Computed values

[PBE+D3(BJ)] ReMoS2Te2 [Pm, #6], at 2 GPa: atomic volume = 20 Å3/atom
[GGA-PBEsol] Pb3PtSe3Te [P4/mmm, #123]: density of electronic states g(E) within roughly 0.2 eV on either side of the Fermi level = 0.336 states/eV per atom
[r²SCAN] SnGe4Si7 [Cm, #8]: atomic volume = 22 Å3/atom
[WC] Ti2NiHfSi4 [P4/mmm, #123]: density of electronic states g(E) within roughly 0.2 eV on either side of the Fermi level = 0.576 states/eV per atom
[GGA-PBEsol] CoFe2Ni [I4/mmm, #139]: formation energy from the elements = 0.0 eV/atom
[GGA-PBEsol] Cd2Zn8S8TeSe [Pm], +1.5% uniaxial strain along [100], other dimensions held: electron effective mass = 0.13 m_0
[EAM (force field)] PdAgCu2 [P4/mmm], -0.75% biaxial strain in the (001) plane: strain energy = 0.231 meV/atom, mean in-plane normal stress in the tension-positive convention = -0.371 GPa
[r²SCAN] PtCuAl4 [Cmmm]: density of electronic states g(E) within roughly 0.2 eV on either side of the Fermi level = 0.310 states/eV per atom
[PBE+D3(BJ)] MoSSe [P-6m2, #187], +1.6% biaxial strain in the (0001) plane (remark: doubtful): mean clamped-ion dielectric constant = 14.02
[GGA-PBE] W2MoO9 [Cmmm], +1.5% shear strain between [100] and [010]: mean distance to the closest neighbouring atom = 1.908 Å, distance from tungsten to the closest atom in its first coordination shell = 1.904 Å, maximum first-shell W–neighbour separation r_max = 1.933 Å
[PBE+D3(BJ)] tetragonal tin(II) oxide, +1.5% biaxial strain in the (001) plane, other dimensions held (remark: without LO-TO splitting): maximum zone-center phonon frequency (no LO-TO splitting) = 424 1/cm
[LDA (VWN)] Ga2SeS [R3m, #160]: calculated lowest direct band-gap energy E_dir = 0.917 eV
[rev-vdW-DF2] AlBSb2 [Pmma, #51], at 1.5 GPa: length of lattice vector a = 5.366 Å, unit cell dimension b = 4.420 Å, lattice parameter c = 7.234 Å, ρ = 5.445 g/cc, mean distance to the closest neighbouring atom = 2.371 Å, distance from antimony to the closest atom in its first coordination shell = 2.228 Å
[AM05] Ga3InAs2Sb2 [P3m1, #156], +0.8% biaxial strain in the (0001) plane: strain energy = 1.274 meV/atom, mean in-plane normal stress in the tension-positive convention = 0.897 GPa
[DFT-LDA] infinite-layer CuCaO2: atomic volume = 11 Å3/atom
[GGA-PBE] MgZnO2 [R3m], +0.8% biaxial strain in the (0001) plane: strain energy = 1.066 meV/atom, mean in-plane normal stress in the tension-positive convention = 1.932 GPa